compound  space group  system  method  remark  result
zinc-blende GaSb  F-43m  Si on Sb's site next to a vacancy of Sb  hybrid DFT (HSE06)  Si_Sb–v_Sb(-2) can rearrange into a lower defect; the host may rearrange around Si_Sb–v_Sb(-2); Si_Sb–v_Sb can rearrange into a lower defect; v_Sb(-1) can rearrange into a lower defect; v_Sb can rearrange into a lower defect  binding energy (positive if they attract) (Si_Sb(-1) + v_Sb(-1) → Si_Sb–v_Sb(-2)) -0.04 eV
ZrCuSn  Pnma  neutral Zr vacancy, Zr-rich  DFT (r2SCAN)  -  unrelaxed formation energy 2.50 eV; change of net moment 0.0 μB
AlN  -  substitutional Y impurity at the Al site (YAl)  PBE0  at or just beyond a band edge in HSE06  transition level above valence band (0/-1) 6.24 eV; transition level below conduction band (0/-1) 0.08 eV
TiV15O24(011) surface  P1  terminated by 4 O, with TiV3 beneath  DFT (r2SCAN)  -  work function 3.8 eV
Mg2Ge3O8  C2/m  vacancy on the Ge sublattice (VGe), Wyckoff 2a (0, 0, 0), at the chemical potential limit that most favors the defect  r2SCAN with HSE06 band edges  -  formation energy with Fermi level in mid gap 6.08 eV
HfSiO4  I41/amd  P on Si's site next to a vacancy of Hf  hybrid DFT (HSE06)  P_Si–v_Hf(-5) may not be converged; P_Si–v_Hf can rearrange into a lower defect; some electrons of P_Si(-5) may be the host's own; P_Si(-5) may not be converged; v_Hf(-4) may not be converged  binding energy (positive if they attract) (Fermi level at the conduction band's bottom) -2.13 eV
Zn2GeSiN4  P21  -  r2SCAN with HSE06 band edges  -  p type limit above valence band 1.45 eV; n type limit below conduction band 0.55 eV
KCr5S8(010) surface  C2/m  KCr5S8-terminated, with KCr5S8 beneath, from the bulk band edges  DFT (r2SCAN)  -  ionization potential 5.4 eV